DFT results

According to r2SCAN meta-GGA, Ag2AuSiS4 [I-42m] has a total DOS at the Fermi energy calculated with SOC of 0.76 per eV per atom. According to r2SCAN meta-GGA, MgAuZn [P-62m] has a formation energy per atom of -0.41 eV/atom. According to r2SCAN meta-GGA, Nb2Mn3Ni [P6_3/mmc] has a resistivity × MFP, worst axis of 24.9 ×10⁻¹⁶ Ω m². According to r2SCAN meta-GGA, Ca4Ta2O9 [P6_3/m] has a formation energy per atom of -3.31 eV/atom. At the r2SCAN meta-GGA level, Fe2Pd9Au [P4/mmm] shows an elastic modulus c11 of 231 GPa, an elastic modulus c12 of 157 GPa, an elastic modulus c13 of 157 GPa, an elastic modulus c33 of 233 GPa, an elastic modulus c44 of 82.7 GPa and an elastic modulus c66 of 86.2 GPa. According to r2SCAN+rVV10, BaP3 [C2/m] has a me* of 0.47 m0. According to r2SCAN meta-GGA, Y3PtGa3Ge2 [P-62m] has an imaginary part of the dielectric constant due to interband transitions at 0.5 eV of 26, an imaginary part of the dielectric constant due to interband transitions at 0.75 eV of 21, an imaginary part of the dielectric constant due to interband transitions at 1 eV of 12, an imaginary part of the dielectric constant due to interband transitions at 1.25 eV of 17, an imaginary part of the dielectric constant due to interband transitions at 1.5 eV of 21 and an imaginary part of the dielectric constant due to interband transitions at 2 eV of 23. At the r2SCAN+rVV10 level, BaLaAuTe2Se [Cmcm] shows an a-axis hole mass mh,a of 0.27 m0, a hole mass along the b-axis of 0.59 m0 and a hole effective mass along [001] of 1.5 m0. According to r2SCAN+rVV10, LiBiIn2Cl6 [P2_1/c] has a 6s orbital population per Bi atom (occupied states) of 2.0, an occupied Bi 6s band centre relative to the VBM of -9.58 eV, a 6p orbital population per Bi atom (occupied states) of 1.8, a 5s orbital population per In atom (occupied states) of 2.0, an occupied In 5s band centre relative to the VBM of -1.80 eV and a 5p orbital population per In atom (occupied states) of 0.7. According to r2SCAN+rVV10, Na2SrMgBi2 [Pmc21] has an elastic modulus c11 of 57.8 GPa, an elastic modulus c12 of 19.0 GPa, an elastic modulus c13 of 16.4 GPa, an elastic modulus c22 of 47.2 GPa, an elastic modulus c23 of 15.0 GPa and an elastic modulus c33 of 54.2 GPa. At the r2SCAN meta-GGA level, CaAuInGa [C2/m] shows a plasma energy ħω_p of 4.40 eV, an RMS Fermi velocity of 7.49 ×10⁵ m/s, a product of resistivity and mean free path of 20.5 ×10⁻¹⁶ Ω m², a minimum plasma frequency of 3.71 eV, a max. plasma freq. of 5.13 eV and a product of bulk resistivity and mean free path (ρ0λ) along the optimal axis of 15.4 ×10⁻¹⁶ Ω m². According to r2SCAN+rVV10 shifted to the HSE06 gap, Rb2LiNbS4 [Fddd] has a direct optical absorption onset E_onset at 1 μm⁻¹ of 3.26 eV, a theoretical absorption onset relative to the band gap of 0.13 eV, a direct optical absorption onset E_onset at 10 μm⁻¹ of 3.56 eV, a coefficient of direct absorption for 589 nm light of 0.00 per μm and an ideal PCE at 0.5 μm absorber thickness (direct transitions only) of 2.4 %. At the r2SCAN+U+rVV10 level, Tl2In2CrCl6 [C2/m] shows a magnetic moment per atom of 0.00 μB/atom. According to r2SCAN meta-GGA, Hf5Rh4Zn [P4/mmm] has a reflection dip wavelength λ_dip of 420 nm and a reflectance at the dip minimum of 35 %. According to HSE06 hybrid DFT, Li6SnI8 [Fm-3m] has a theoretical smallest valence-to-conduction band separation at the same k-point of 3.42 eV, a theoretical fundamental gap including spin–orbit effects of 3.00 eV and a theoretical direct band gap with SOC of 3.32 eV. According to r2SCAN+rVV10, RbNa2ScCl6 [C2] has an energy above hull (E_hull) of 27 meV/atom, a cohesion energy of 3.85 eV/atom and a theoretical density of 2.15 g/cm3. At the r2SCAN meta-GGA level, Cr5Al [Cmmm] shows a 3d orbital population per Cr atom (occupied states) of 5.1, an occupied Cr 3d band centre relative to the VBM of -2.45 eV, a 3p orbital population per Al atom (occupied states) of 2.5 and an occupied Al 3p band centre relative to the VBM of -3.42 eV. According to r2SCAN+U+rVV10, Rb3Cr2SnBr9 [P-3m1] has a total DOS at the Fermi energy calculated with SOC of 0.09 per eV per atom. At the r2SCAN meta-GGA level, Ba4GaO [P2_1/m] shows an average Bader volume per Ba atom of 41.6 Å³, an average Bader volume per Ga atom of 59.3 Å³ and an average Bader volume per O atom of 18.6 Å³. At the r2SCAN shifted to the HSE06 gap level, SbO2(OH) [Fdd2] shows a refractive index na at 589 nm of 1.71, a refractive index for 589 nm light polarised parallel to the b-axis of 1.69 and a refractive index n in the crystallographic c direction at λ = 589 nm of 1.69. At the r2SCAN+rVV10 level, Ag3CuBr6 [P2_1/c] shows a site-projected magnetic moment of Cu of 0.46 μB. According to r2SCAN+rVV10, Hf3CBi2 [Immm] has a density of states at the Fermi energy of 0.49 per eV per atom. At the r2SCAN meta-GGA level, TaCo2Zn [Fm-3m] shows a 5d orbital population per Ta atom (occupied states) of 4.3, a band center ε_5d − EF of occupied Ta states of -3.11 eV, a 3d orbital population per Co atom (occupied states) of 7.9, a band center ε_3d − EF of occupied Co states of -2.55 eV, a 3d orbital population per Zn atom (occupied states) of 9.9 and a band center ε_3d − EF of occupied Zn states of -7.44 eV. At the r2SCAN meta-GGA level, Sr5VN5 [Pbcm] shows a theoretical smallest valence-to-conduction band separation at the same k-point of 1.81 eV. At the r2SCAN meta-GGA level, PdAu5Ga4 [C2/m] shows a resistivity × MFP, worst axis of 16.0 ×10⁻¹⁶ Ω m². According to r2SCAN+U, PuVF6 [P-1] has an n-type DOS effective mass of 12 m0, a 300 K effective density of conduction-band states NC of 1e+21 per cm³, an energy separation to the next conduction band of the same spin of 0.50 eV, an energy of the opposite-spin conduction band minimum above the CBM of 1.31 eV, a density of states effective mass of holes of 16 m0 and a VB effective density of states at room temperature of 1.6e+21 per cm³. At the r2SCAN+U shifted to the HSE06 gap level, KCoB4O6F3 [P2_1/c] shows a direct optical absorption onset E_onset at 1 μm⁻¹ of 5.10 eV, a theoretical absorption onset relative to the band gap of 0.01 eV, a direct optical absorption onset E_onset at 10 μm⁻¹ of 8.35 eV, a coefficient of direct absorption for 589 nm light of 0.00 per μm and an ideal PCE at 0.5 μm absorber thickness (direct transitions only) of 0.0 %. According to r2SCAN+rVV10, Ba2CaAl2Sb4 [C2/m] has a me* along b of 0.11 m0, an electron mass 2° off the c-axis of 0.82 m0 and a mn* at 2° to the bc-plane normal of 1.7 m0. At the r2SCAN shifted to the HSE06 gap level, LaNdCu2O2S2 [P4mm] shows a long-wavelength refractive index of 2.49, a high-frequency relative permittivity of 6.21, an index of refraction at 589 nm of 2.63, a birefringence in the long-wavelength limit of 0.115, a birefringence value (Δn) at λ = 589 nm of 0.156 and an Abbe no. of 12. According to r2SCAN meta-GGA, Sc [P6_3/mmc] has a density of states at the Fermi energy of 1.06 per eV per atom. According to r2SCAN meta-GGA, SrPdAuGa2 [P4/nmm] has an imaginary part of the dielectric constant due to interband transitions at 0.5 eV of 59, an imaginary part of the dielectric constant due to interband transitions at 0.75 eV of 50, an imaginary part of the dielectric constant due to interband transitions at 1 eV of 50, an imaginary part of the dielectric constant due to interband transitions at 1.25 eV of 31, an imaginary part of the dielectric constant due to interband transitions at 1.5 eV of 23 and an imaginary part of the dielectric constant due to interband transitions at 2 eV of 14. At the r2SCAN meta-GGA level, ZnTiO3 [P-1] shows an elastic modulus c11 of 169 GPa, an elastic modulus c12 of 41.2 GPa, an elastic modulus c13 of 47.3 GPa, an elastic modulus c22 of 129 GPa, an elastic modulus c23 of 49.5 GPa and an elastic modulus c33 of 83.4 GPa.